Simulation summary

Compound; Symmetry; Functional; Result; lab value
NaS7W3; P1; r²SCAN+rVV10; "density 5.14 g/cm³; energy above competing phases 53 meV/atom; cohesive energy 5.23 eV/atom"; -
AsCuO7Tc; P-1; r²SCAN+U+rVV10; "density 4.78 g/cm³; energy above competing phases 8 meV/atom"; -
CoIrNi2OsPt3Rh2; P4mm; r2SCAN; "density 16.59 g/cm³; cohesive energy 5.79 eV/atom; states at Fermi level 0.883 per eV per atom"; -
Sr4La12Ni16Sn29Sb3; Cmm2; r2SCAN; "density 7.39 g/cm³; energy above competing phases 21 meV/atom; states at Fermi level 0.42 per eV per atom"; -
CuKO9Si4; C2/m; r2SCAN; "density 2.54 g/cm³; energy above competing phases 56 meV/atom; cohesive energy 5.88 eV/atom"; -
AlFeN2; I-42d; r2SCAN; "density 4.26 g/cm³; energy above competing phases 59 meV/atom; cohesive energy 5.29 eV/atom"; -
LuZrN2; P4/nmm; r2SCAN; "density 9.70 g/cm³; energy above competing phases 20 meV/atom; cohesive energy 6.90 eV/atom; states at Fermi level 0.20 per eV per atom"; -
Cd3O2S; Cc; r2SCAN; "density 5.91 g/cm³; energy above competing phases 88 meV/atom; cohesive energy 2.99 eV/atom"; -
IMgPSr; P3m1; r2SCAN; "density 3.62 g/cm³; energy above competing phases 118 meV/atom; cohesive energy 3.37 eV/atom"; -
Ti2V5W5Cd6; Pmm2; r2SCAN; "density 10.41 g/cm³; energy above competing phases 29 meV/atom; cohesive energy 4.42 eV/atom; states at Fermi level 0.62 per eV per atom"; -
boron nitride; P6_3mc; r²SCAN+D4; "density 3.52 g/cm³; energy above competing phases 37 meV/atom"; BN (cubic, zincblende, F-43m): density = 3.48 g/cm³ (theoretical density)
AcLaN2; Pmm2; r²SCAN+rVV10; "density 8.20 g/cm³; energy above competing phases 4 meV/atom; cohesive energy 5.88 eV/atom"; -